MnCrAs₂ (Pmn2₁), biaxial ε_∥ = +1%, (100) plane by LDA => calculated band gap 0.00 eV
NbSnS3Se (P3m1) by rVV10 => calculated band gap 0.00 eV
WMo5Al2 (P-4m2) by HSE06 => calculated band gap 0.00 eV
PdTe₂Br₆ (P1̄) by r²SCANh => calculated band gap 1.64 eV
In2SeS (R3m) by r²SCAN+rVV10 => calculated band gap 0.98 eV
CuRuCaSi₂ (I4̄m2), biaxial ε_∥ = -1%, (001) plane by HSE06 => calculated band gap 0.00 eV
Pd₆In₂B (Fm3̄m) by LDA => calculated band gap 0.00 eV
Pt₃V (P6₃/mmc) by r²SCAN+rVV10 => calculated band gap 0.00 eV
Zn₄MgSSe₄ (I4̄m2) by HSE06 => calculated band gap 2.83 eV
AlAg₂NaF₆ (Fm3̄m) by DD-r²SCANH => calculated band gap 6.75 eV
CoCu5Al (I4mm) by GAM => calculated band gap 0.00 eV
C₉H₇N₃OTe (P1̄) by HSE06+D3 => calculated band gap 2.54 eV